Sr4MnTaO8 (space group Cmmm)
functional: PBE+U
magnetic moment: 0.00 μB/atom

tetragonal Sr2Cu3O4I2 (space group I4/mmm)
functional: DFT-PBEsol
remark: doubtful
magnetic moment: 0.00 μB/atom

MoVS3Te (space group P3m1), -1.2% biaxial strain in the (0001) plane
functional: DFT (LDA)
magnetic moment: 0.00 μB/atom

monoclinic Ti3Nb2Cr3N8 (space group Pm)
functional: DFT-r2SCAN
magnetic moment: 0.40 μB/atom

CrSeTe (space group P3m1)
functional: DFT-r2SCAN
magnetic moment: 0.82 μB/atom

monoclinic MnPS3 (space group C2/m), (001) biaxial strain, ε = +1.6%
functional: DFT (LDA)
magnetic moment: 0.00 μB/atom

monoclinic Co6PdNi (space group Pm), (001) biaxial strain, ε = -4.5%
functional: DFT-PBEsol
magnetic moment: 1.32 μB/atom

orthorhombic MoFeNi2P2 (space group Amm2), (001) biaxial strain, ε = -1%
functional: DFT-PBEsol
magnetic moment: 0.28 μB/atom